We ran r2SCAN on SnAu2BaSe4 [No. 89] and found that its E_form is -0.84 eV atom⁻¹.

When Ti3BaSb4 [No. 69] is calculated with r2SCAN+rVV10, the E_form is -0.79 eV atom⁻¹.

We ran r2SCAN+rVV10 on VHfMnO8 [No. 2] and found that its computed electronic band gap is 1.92 eV.

When Li2WO4·H2O [Pna21] is calculated with HSE06, the computed electronic band gap is 6.63 eV.